DFT results

* rhombohedral AgCSe3 (space group R-3c): GGA-PBEsol heat of formation 0.4 eV/atom
* C5H5N3S (space group P-1): LDA (remark: doubtful: it includes the strain energy of another functional's geometry) heat of formation -0.1 eV/atom